Calculated properties

1. CsCl-type cesium iodide (Pm-3m, No. 221), (110) face, 13.2 Å film: r2SCAN (remark: doubtful: it includes the strain energy of another functional's geometry) surface energy 0.14 J m-2